Simulation summary

Formula, Symmetry, Case, Method, Remark, Result
monolayer SiTe (SnS type), -, "uniform polarization switching, lattice not relaxed along the path", HSE06 on r2SCAN+rVV10 geometries, not checked against measurements; not at this method's own saddle, polarisation switching barrier 120.90 meV per 4-atom cell
surface step SiCl3N(C(CH3)(NCH3))(CH3)* → Me-amd* + SiCl3* on the Ni/Si-terminated NiSi(010) surface (axes b < a < c), -, "Me-amd: N,N'-dimethylacetamidinate", harmonic transition-state theory on rev-vdW-DF2, this method missed its lab check on barriers; the saddle is mainly another motion than the bond's breaking, "log10 of the reverse rate coefficient in s⁻¹ per surface site at 300 °C, for unit coverages of the reacting species -7.0; log10 of the reactive sticking coefficient at 300 °C -2.8"
bare TiN (100) substrate, -, "Al atom (in C4H10AlO; bonded to O and C, and to 2 N and 2 Ti of the surface) of the adsorbed product of the step AlMe2(OiPr) → AlMe(OiPr)* + Me*, θ = 0.86 nm⁻²", r2SCAN on r2SCAN+rVV10 geometries, the program warned about the relaxation's electronic state; the product may have lower forms, "ground-state Bader charge of Al 2.33 e; Bader atomic charge q(Al) in the core-hole final state, hole charge counted 2.37 e; adsorbate Bader electron gain in the core-hole state (overstates charge transfer) 0.76"
"In-Ga-Zn oxide (amorphous, 2:1:1 metal atomic ratio)", -, "O atom (of a hydroxyl; neighbours Zn at 2.08 Å (which has 4 O), In at 2.17 Å (6 O), Zn at 2.21 Å (6 O); H at 0.972 Å; 0.97 Å from the defect) at interstitial H (charge +1; as a hydroxyl; nearest metals Zn at 2.5 Å, In at 2.6 Å, Zn at 2.7 Å, Ga at 2.9 Å and Zn at 2.9 Å)", r2SCAN with a full core hole, such values missed their lab check; a learned potential made the glass; includes a lasting rearrangement of the glass, change in oxygen K-edge X-ray absorption onset energy from that of the same atom without the defect 1.49 eV; centre-of-gravity shift of the O K-edge absorption spectrum with respect to the same atom in the defect-free cell 0.85 eV
the gas-phase protolysis HfF4 + CH3CH2OH → Hf(CH3CH2O)F3 + HF, -, -, CCSD(T)//ωB97X-D3(BJ), the same calculation in ωB97M-V missed its lab check on transition metals' reaction enthalpies, reaction enthalpy ΔH_r (298 K) 22.3 kJ/mol
amorphous oxide of In and Zn in the atomic ratio 1:3, -, "O atom (bonded to 4 Zn at 1.95 to 2.02 Å), quenched structure 7, no defects", LAK on r2SCAN geometries, such values missed their lab check; a learned potential made the glass, ¹⁷O quadrupole coupling constant (C_Q) -1.49 MHz
Si, Fd-3m, "substitutional Pd on the Si site at the 30° Shockley partial dislocation, Burgers vector 1/6⟨112⟩, line along ⟨110⟩, glide plane (111), core structure: glide set, with its core atoms paired along the line, one defect per 15.4 Å of line", DFT-r2SCAN, -, "nearest-neighbor distance of Pd at the dislocation core, charge state 0 2.36 Å; Löwdin Q(Pd), core site, charge state 0 0.33 e; separation between the most favourable binding site and the centre of the dislocation core in charge state 0 1.9 Å; percentage excess in Voronoi volume, in the pristine core, at its preferred site in charge state 0 8.2 %"
"Al(C2H5)Cl2 adsorbate on NiAl(100), Al-terminated", -, -, detailed balance with unit sticking on RPBE//rev-vdW-DF2, the same calculation in rev-vdW-DF2 missed its lab check on binding energies, log10(k_des/s⁻¹) at 200 °C 0.3; log10(k_des/s⁻¹) at 300 °C 3.2; log10(k_des/s⁻¹) at 400 °C 5.3
"AlN(10-10), with one OH on each top Al and one H on each top N", -, "N atom (in C6H18N3Ti; bonded to 2 C and Ti; one of 3 alike) of the adsorbed product of the step O-H* + Ti(NMe2)4 → O-Ti(NMe2)3* + HNMe2, coverage 1.08 per nm²", PBEsol ΔSCF on r2SCAN+rVV10 geometries, "not checked against measurements; the surface is metastable, as it has a lower form; the product may have lower forms", shift in nitrogen 1s binding energy from that of nitrogen bonded to 2 C and Ti in gaseous tetrakis(dimethylamino)titanium -0.06 eV
W(110) (clean surface), -, "surface W atom (bonded to 10 W, and to N and C of the adsorbate; 0.1 Å above the adsorbate-free surface's top heavy atom) beside reacted SiH2(NEt2)2 (split into C8H21N2Si (on W) and H (on W)), θ = 0.67 nm⁻²", PBEsol ΔSCF on r2SCAN+rVV10 geometries, "its lab check passed, but had no case like this; other products may be lower", BE(W 4f7/2) relative to the Fermi edge with single-line experimental calibration 31.41 eV; W 4f7/2 core-level shift with respect to the substrate line 0.02 eV
wurtzite ZnO doped with 25% Mn on the cation sites, -, "unstressed, disorder represented by a single Zn36Mn12O48 quasirandom cell", DFT-HSE06, the same calculation in r2SCAN+rVV10 missed its lab check; an electronic state is unsure, "optical dielectric constant normal to the c-axis 3.81; extraordinary component of the high-frequency dielectric tensor, E ∥ c 3.87"
HCOO adsorbed on Ru(0001) precovered with 1.3 hfac per nm², -, "1.59 nm² cell, hfac: hexafluoroacetylacetonate", optB88-vdW//rev-vdW-DF2, the same calculation in rev-vdW-DF2 missed its lab check on clean surfaces, "energy of formation from H2O(g), CH4(g) and H2(g) 0.39 eV"